[PET-OMat-S (machine-learned potential)] trigonal Hf3Sn2S5Se5 (space group P3m1), In substitutional on Sn (site 2 of 2), sublattice concentration 1/6 (remark: doubtful: it includes the strain energy of another functional's geometry): substitution energy E_sub = 0.33 eV
[r²SCAN] InGa2Al4P7 (space group Imm2): calculated widest DOS gap near the Fermi level E_F = 1.757 eV, calculated ε(lowest unoccupied) − ε(highest occupied) = 1.757 eV
[SCAN+rVV10] cubic ZrPtIn intermetallic (space group F-43m), neutral missing In atom, 24 atoms/cell: density of electronic states g(E) within roughly 0.4 eV on either side of the Fermi level = 1.108 states/eV per atom
[r²SCAN] monoclinic YAgSnPbS4 (space group P2/m): theoretical density = 5.735 g/cm^3, avg. NN distance r_NN = 2.809 Å, a-axis length = 6.920 Å, cell parameter along the b axis = 4.041 Å, c-axis lattice parameter = 7.134 Å, β (conventional cell) = 109.1 deg
[SevenNet-0 (machine-learned potential)] cubic MgZrNi2 intermetallic (space group Fm-3m), (110) facet, 6.6 Å slab: specific surface energy = 1.31 J/m2
[WC] TiGe (titanium germanide), (001)-cut slab, roughly 9 Å in thickness, outermost Ti sites occupied by Si: work function Φ = 4.57 eV
[optB88-vdW] AgF2, (010) film, about 11 Å thick, with Br for the outermost F: work function Φ = 6.46 eV
[SevenNet-l3i5 (machine-learned potential)] tetragonal HoMn2Si2 (holmium manganese silicide) (space group I4/mmm): formation energy per atom = -0.66 eV atom⁻¹
[r²SCAN] tetragonal Sc4Co3Zn intermetallic (space group P4/mmm), In substitutional on Zn, sublattice concentration 1/4: substitution energy E_sub = -0.32 eV
[HSE06] trigonal Ta2Nb3C2N3 (space group P3m1), Se substitutional on C (next to 6 Ta), sublattice concentration 1/8: density of electronic states g(E) within roughly 0.4 eV on either side of the Fermi level = 0.311 states/eV per atom
[r2SCAN+D4] rhombohedral SbSeCl (space group R-3m), ultrathin sheet, 1 monolayer: electron effective mass = 0.21 m_0
[PET-MAD-S 1.6 (machine-learned potential)] monoclinic KAs2 (potassium arsenide) (space group C2/m), Cs substitutional on K, sublattice concentration 1/12: substitution energy E_sub = 0.06 eV
[r²SCAN] hexagonal VIrGa intermetallic (space group P-62m), (10-10) facet, 18.6 Å slab (remark: doubtful: the cells may be in different spin or electronic states, so their differences needn't come from the stated change): specific surface energy = 2.52 J/m2
[WC] tetragonal BaPd4Ge4 (barium palladium germanide) (space group I4/m), (001) facet, 9.5 Å slab: work function Φ = 4.63 eV
[PBEsol+DMFT] cubic Ni7Ge (nickel germanide) (space group Fm-3m), Al substitutional on Ge, sublattice concentration 1/4: maximum dynamically screened moment of a d shell in the paramagnetic state = 0.272 μ_B, max. instantaneous d moment = 1.049 μ_B
[r²SCAN] hexagonal Nb2CP (space group P63/mmc), As substitutional on P, 12.5% As-doped: a-axis length = 3.312 Å, c-axis lattice parameter = 11.56 Å, avg. dopant–NN distance (6 neighbors) = 2.627 Å, lattice volume change on a per-atom basis = 0.645 %